Computed values

amorphous indium-zinc oxide (1:1 In:Zn), O atom (bonded to 3 In and 1 Zn; 2.58 Å from the defect) at an O vacancy holding one H (charge -1; as H on metal; the missing O was bonded to 2 In and 1 Zn; nearest metals In at 1.6 Å, In at 1.8 Å, Zn at 2.3 Å, In at 3.2 Å and In at 3.3 Å) by HSE06 on r2SCAN geometries (remark: such values missed their lab check; a learned potential made the glass; the structure isn't a minimum in HSE06; it may ionize in a larger cell; metals trap two of the electrons, and in HSE06 such forms are almost never as stable as charge +1) -> C_Q(¹⁷O) -1.48 MHz
amorphous Ga2O3 (a-Ga2O3), Ga atom (bonded to 4 O; 3.94 Å from the defect) at an O vacancy holding one H (charge +1; as H on metal; the missing O was bonded to 3 Ga; nearest metals Ga at 1.8 Å, Ga at 2.0 Å, Ga at 2.9 Å, Ga at 3.0 Å and Ga at 3.4 Å) by r²SCAN (remark: not checked against measurements; a learned potential made the glass; without the cell's charged background, about 0.2 eV higher per unit of positive charge; with the core hole its sign may differ) -> initial-state gallium 1s core-electron binding energy minus its mean value in the film without defects 0.30 eV, initial-state Ga 1s core-level binding energy shift relative to the same atom in the defect-free structure 0.02 eV
tetragonal polymorph (P42/nmc) of HfO2 alloyed with cerium on 12.5% of the metal sites with the solute atoms clustered next to one another, Hf28Ce4O64 periodic cell, no epitaxial constraint, relaxed lattice by GGA-PBEsol (remark: the tetragonal cell is distorted, and is tetragonal only on average) -> minimum pseudocubic lattice parameter 5.099 angstrom, intermediate axis length of the pseudocubic unit cell 5.099 angstrom, long-axis lattice parameter of the pseudocubic cell 5.224 angstrom
Pca2₁ ZrO2 with 6.25% La on cation sites, compensated by vacancies on 1.56% of O sites, zero stress, single Zr30La2O63 SQS, lowest-energy unconstrained switching path found, 32 f.u. reversed by LDA (remark: not checked against measurements) -> energy barrier to polarisation reversal, ΔE_b 25.3 meV per formula unit
In/Nb-codoped ZrO2 in the antipolar Pbca phase, 6.25 cation% In and 6.25 cation% Nb, zero pressure, one Zr28In2Nb2O64 SQS by r2SCAN+rVV10 (remark: not checked against measurements) -> minimum pseudocubic lattice parameter 5.025 angstrom, intermediate axis length of the pseudocubic unit cell 5.080 angstrom, long-axis lattice parameter of the pseudocubic cell 5.253 angstrom
pristine Mo(110), N atom (in C6H18HfN3; bonded to 2 C and Hf) of the adsorbed product of the step Hf(NMe2)4 → Hf(NMe2)3* + NMe2*, coverage 0.89 × 10¹⁴ cm⁻² by r2SCAN ΔSCF on r2SCAN+rVV10 geometries (remark: not checked against measurements; the product may have lower forms) -> initial-state term of the nitrogen 1s core-level shift (CLS) after adding the adsorbate-free surface's work function, taking nitrogen bonded to 2 C and Hf in an isolated Hf[N(CH₃)₂]₄ molecule as zero 1.60 eV
SiO2/Si(110) interface (model 2), Si dangling bond (backed by three Si, a centre of the Pb family) near the interface, 1.2 Å into Si from interface 1, E_F = E_VBM(Si), H2 molecule reference by HISS (remark: one site in one model; not checked against measurements) -> E_form(q = +1) with respect to the H-passivated site 1.01 eV, E_form(q = 0) with respect to the H-passivated site 1.16 eV, E_form(q = -1) with respect to the H-passivated site 2.47 eV
zinc-blende Si0.5Ge0.5, interstitial W atom (W_i), an ordered alloy, charge 0, atom: Si with 4 Ge at 2.39 to 2.45 Å and 1 W at 2.45 Å, 2.5 Å from the defect by HSE06 ΔSCF on r2SCAN geometries (remark: such values missed their lab check; one k-point can split like atoms by about 0.3 eV; the frozen core may make Si's shifts 10 to 20% too large) -> Si 2p core-level shift relative to the perfect crystal 0.18 eV
bare W(110) surface, reaction HfCl4 → HfCl3* + Cl* at a full inhibitor layer of 1,2-ethanedithiol (bound by ethanedithiol → C2H4* + 2 S* + H2; 2.0 per nm²), cell footprint 1.48 nm², gas pressure set to 10 Pa by transition-state theory on optB88-vdW//r2SCAN+rVV10 (remark: not checked against measurements; an unconfirmed saddle; the inhibitors move aside, over an unknown barrier; the product can fall back, so it assumes a further step that takes 1 s; with estimated vibrations) -> base-10 logarithm of the per-site net rate in s⁻¹ at 150 °C, assuming no competing reactions -3.9, base-10 logarithm of the per-site net rate in s⁻¹ at 250 °C, assuming no competing reactions -5.9, base-10 logarithm of the per-site net rate in s⁻¹ at 350 °C, assuming no competing reactions -7.1
tetragonal PbTiO3 (space group P4mm), Sb on Ti's site by r²SCAN -> Bader charge on Sb for defect charge state q = +1 3.08 e, Bader charge on Sb for defect charge state q = -1 2.07 e
fluorinated bixbyite Y2O3(111), with 3.1 bridging F per nm², surface Y atom (bonded to 5 O and F; 1.2 Å below the surface's top heavy atom; one of 7 alike) by HSE06 ΔSCF on r2SCAN+rVV10 geometries (remark: its lab check passed, but had no case like this; its calibration, in a metal, may not carry over; less sure for a transition metal in a compound) -> Y 3d5/2 BE (vs. E_vac, one-point calibration to experiment) 161.50 eV
a-In-Ga-Zn-O (In:Ga:Zn = 1:2:1) containing an H_i defect, averaged over sites by DD-PBE0 (remark: a learned potential made the glass; not checked against measurements; leaves out levels buried in the valence band, so may be too shallow; some of its traps are shallow in r2SCAN, and may ionise in a larger cell) -> filled Kohn-Sham defect level relative to the conduction band minimum (charge -1, as a hydroxyl beside two trapped electrons) -2.07 eV